Computed values

the gas-phase reaction [Zr(nPr)4]2 → 2 Zr(nPr)4 by a collision-limit estimate on r2SCAN-D4//PBE0-D3(BJ) (remark: not checked against measurements; at the collision or kT/h limit) -> upper limit of log10 k∞ (k∞ in s⁻¹) at 200 °C 13.0
gas-phase reaction Si(iPr)(NMe2)3 → Si(NMe2)3 + iPr by a collision-limit estimate on PBE0-D3(BJ) (remark: not checked against measurements) -> upper limit of log10 k∞ (k∞ in s⁻¹) at 200 °C -14.9, upper limit of log10 k∞ (k∞ in s⁻¹) at 300 °C -8.6, upper limit of log10 k∞ (k∞ in s⁻¹) at 400 °C -4.2
gas-phase reaction CuBr2 → CuBr + Br by a collision-limit estimate on CCSD(T)//PBE0-D3(BJ) (remark: not checked against measurements; a large T1 diagnostic; the program warned about an electronic state) -> upper limit of log10 k∞ (k∞ in s⁻¹) at 200 °C -4.9, upper limit of log10 k∞ (k∞ in s⁻¹) at 300 °C -1.2, upper limit of log10 k∞ (k∞ in s⁻¹) at 400 °C 1.4
gas-phase reaction Se(nPr)2 → Se(nPr) + nPr by a collision-limit estimate on r2SCAN-D4//PBE0-D3(BJ) (remark: not checked against measurements) -> upper limit of log10 k∞ (k∞ in s⁻¹) at 200 °C -6.7, upper limit of log10 k∞ (k∞ in s⁻¹) at 300 °C -1.9, upper limit of log10 k∞ (k∞ in s⁻¹) at 400 °C 1.5
the gas-phase reaction YCp2(CF3) → YCp2 + CF3 by a collision-limit estimate on PBE0-D3(BJ) (remark: not checked against measurements) -> upper limit of log10 k∞ (k∞ in s⁻¹) at 200 °C -18.5, upper limit of log10 k∞ (k∞ in s⁻¹) at 300 °C -12.0, upper limit of log10 k∞ (k∞ in s⁻¹) at 400 °C -7.4
gas-phase reaction ZnMe(nPr) → ZnMe + nPr by a collision-limit estimate on CCSD(T)//PBE0-D3(BJ) (remark: not checked against measurements) -> upper limit of log10 k∞ (k∞ in s⁻¹) at 200 °C -14.8, upper limit of log10 k∞ (k∞ in s⁻¹) at 300 °C -9.0, upper limit of log10 k∞ (k∞ in s⁻¹) at 400 °C -4.9
the gas-phase reaction Te(OH) → Te + OH by a collision-limit estimate on ωB97M-V//PBE0-D3(BJ) (remark: not checked against measurements; spin-orbit coupling is treated only roughly) -> upper limit of log10 k∞ (k∞ in s⁻¹) at 200 °C -11.9, upper limit of log10 k∞ (k∞ in s⁻¹) at 300 °C -7.1, upper limit of log10 k∞ (k∞ in s⁻¹) at 400 °C -3.8
gas-phase reaction BH2(CF3) → BH2 + CF3 by a collision-limit estimate on ωB97M(2)//PBE0-D3(BJ) (remark: not checked against measurements) -> upper limit of log10 k∞ (k∞ in s⁻¹) at 200 °C -29.9, upper limit of log10 k∞ (k∞ in s⁻¹) at 300 °C -21.5, upper limit of log10 k∞ (k∞ in s⁻¹) at 400 °C -15.7
gas-phase reaction Ga(NMe2)2(OiPr) → Ga(NMe2)2 + OiPr by a collision-limit estimate on CCSD(T)//PBE0-D3(BJ) (remark: not checked against measurements) -> upper limit of log10 k∞ (k∞ in s⁻¹) at 200 °C -23.8, upper limit of log10 k∞ (k∞ in s⁻¹) at 300 °C -16.1, upper limit of log10 k∞ (k∞ in s⁻¹) at 400 °C -10.8
gas-phase reaction TaF4(NH2) → TaF3(NH2) + F by a collision-limit estimate on PBE0-D3(BJ) (remark: not checked against measurements) -> upper limit of log10 k∞ (k∞ in s⁻¹) at 200 °C -46.6, upper limit of log10 k∞ (k∞ in s⁻¹) at 300 °C -35.3, upper limit of log10 k∞ (k∞ in s⁻¹) at 400 °C -27.4
gas-phase reaction IrCp(CO)(py) → IrCp(CO) + pyridine, py: pyridine by a collision-limit estimate on ωB97M(2)//PBE0-D3(BJ) (remark: not checked against measurements; a ground state's spin is unsure) -> upper limit of log10 k∞ (k∞ in s⁻¹) at 200 °C -2.1, upper limit of log10 k∞ (k∞ in s⁻¹) at 300 °C 1.7, upper limit of log10 k∞ (k∞ in s⁻¹) at 400 °C 4.3
the gas-phase reaction PEt → P + Et by a collision-limit estimate on CCSD(T)//PBE0-D3(BJ) (remark: not checked against measurements) -> upper limit of log10 k∞ (k∞ in s⁻¹) at 200 °C -10.1, upper limit of log10 k∞ (k∞ in s⁻¹) at 300 °C -5.4, upper limit of log10 k∞ (k∞ in s⁻¹) at 400 °C -2.1
the gas-phase reaction InCl2(iPr-amd) → InCl2 + iPr-amd, iPr-amd: N,N'-diisopropylacetamidinato by a collision-limit estimate on ωB97M(2)//PBE0-D3(BJ) (remark: not checked against measurements) -> upper limit of log10 k∞ (k∞ in s⁻¹) at 200 °C -20.3, upper limit of log10 k∞ (k∞ in s⁻¹) at 300 °C -13.1, upper limit of log10 k∞ (k∞ in s⁻¹) at 400 °C -8.1
the gas-phase reaction AuCl(CO) → AuCl + CO by a collision-limit estimate on ωB97M(2)//PBE0-D3(BJ) (remark: not checked against measurements) -> upper limit of log10 k∞ (k∞ in s⁻¹) at 200 °C -6.1, upper limit of log10 k∞ (k∞ in s⁻¹) at 300 °C -2.0, upper limit of log10 k∞ (k∞ in s⁻¹) at 400 °C 1.0
gas-phase reaction Si(iPr)4 → Si(iPr)3 + iPr by a collision-limit estimate on CCSD(T)//PBE0-D3(BJ) (remark: not checked against measurements) -> upper limit of log10 k∞ (k∞ in s⁻¹) at 200 °C -16.3, upper limit of log10 k∞ (k∞ in s⁻¹) at 300 °C -9.7, upper limit of log10 k∞ (k∞ in s⁻¹) at 400 °C -5.1
gas-phase reaction HfCl3(O2CH) → HfCl3 + O2CH by a collision-limit estimate on ωB97M(2)//PBE0-D3(BJ) (remark: not checked against measurements) -> upper limit of log10 k∞ (k∞ in s⁻¹) at 200 °C -41.1, upper limit of log10 k∞ (k∞ in s⁻¹) at 300 °C -30.6, upper limit of log10 k∞ (k∞ in s⁻¹) at 400 °C -23.3